An O atom (bonded to 1 In, 1 Ga and 1 Zn; 3.67 Å from the defect) at interstitial H (charge +1; as a hydroxyl; nearest metals In at 2.6 Å, In at 2.6 Å, In at 2.9 Å, Ga at 3.1 Å and In at 3.1 Å) in amorphous InGaZnO4 of low density (5.24 g/cm³) was studied in LAK on r2SCAN geometries (remark: such values missed their lab check; a learned potential made the glass), where its quadrupole coupling C_Q of ¹⁷O equals 3.99 MHz.